Computed values

## beta-Ga2O3 [C2/m], Zn on Ga's site next to Zn on Ga's site, charge -1, spin 1/2, on the Ga site with 4 O at a mean 1.84 Å and the Ga site with 4 O at a mean 1.84 Å, about Cs symmetry, nucleus: Zn with 4 O at 1.89 to 1.99 Å, part of the defect, 1.99 Å from the atom with the most spin, mean of 2 alike
DD-PBE0 on HSE06 geometries results
remark: the isotropic part lacks core polarization
a_iso(⁶⁷Zn): -13.3 MHz
axial component (A∥ − A_iso)/2 of the ⁶⁷Zn hyperfine tensor: -1.56 MHz

## amorphous In-Ga-O with In:Ga = 1:5, Ga atom (bonded to 4 O at 1.82 to 1.90 Å), defect-free, quenched sample 3
r²SCAN with semicore states results
remark: such values missed their lab check; a learned potential made the glass
C_Q(⁷¹Ga): 11.9 MHz

## clean AlN(10-10), N atom (in C2H6N; bonded to H and 2 C, and to Al of the surface) of reacted Sn(NMe2)4 (split into C4H12N2Sn (on Al and N), C2H6N (on Al and N) and C2H6N (on Al)), coverage 0.59 per nm²
r²SCAN on r²SCAN+rVV10 geometries results
remark: other products may be lower
Bader effective charge of nitrogen in the ground state: -1.29 e
Bader atomic charge q(N) in the core-hole final state, hole charge counted: -1.26 e
increase in the adsorbate's Bader electron population with the core hole (an overestimate of the charge transfer): 0.28

## HfSiO4 [#141], nearest-neighbor H_i–La_Hf pair, charge -1, spin 1/2, about C1 symmetry, nucleus: La with 8 O at 2.31 to 2.50 Å and 1 H at 2.62 Å, part of the defect, 2.62 Å from the atom with the most spin
PBEsol on HSE06 geometries results
remark: this charge is never the stable one
spin density integrated over the atom's Voronoi cell: 0.000 electrons

## Au [#225], rhodium impurity atoms dissolved
DFT-r2SCAN results
remark: this method missed its lab check on differences between solutes
activation energy for vacancy-mediated diffusion at equilibrium, referenced to the most stable site: 1.77 eV

## surface-hydroxylated m-ZrO2(-111) (4.5 OH_br/nm²), C atom (in C7H11NZr; bonded to H, 2 C and Zr; one of 5 alike) of the adsorbed product of the step O-H* + O-Zr(C5H5)(NMe2)2* → (O)2Zr(C5H5)(NMe2)* + HNMe2 (earlier: ZrCp(NMe2)3 binds at O-H and loses NMe2 as HNMe2), coverage 0.75 per nm²
HSE06 ΔSCF on r²SCAN+rVV10 geometries results
remark: not checked against measurements; the product may have lower forms
C 1s XPS binding-energy shift vs. the C with H, 2 C and Zr neighbors in gas-phase CpZr(NMe2)3: -0.83 eV

## polar orthorhombic HfO2 [#29], nearest-neighbor Vac_O–Al_Hf pair, charge 0, spin 1/2, on the O site with 4 Hf at a mean 2.18 Å, about C1 symmetry, nucleus: Hf with 7 O at 2.06 to 2.25 Å, 3.75 Å from the atom with the most spin
r²SCAN on HSE06 geometries results
remark: the electron may be partly the host's own
spin density integrated over the atom's Voronoi cell: 0.005 electrons

## bare Mo(110), C atom (bonded to N and 3 C; one of 2 alike) of intact adsorbed Mo(NtBu)2(NMe2)2, coverage 0.65 per nm²
RPBE ΔSCF on r²SCAN+rVV10 geometries results
remark: its lab check passed, but had no case like this; at best metastable, as a reacted form is lower
C 1s core-level binding energy (CLBE, Fermi-level reference, aligned to one measured peak): 286.04 eV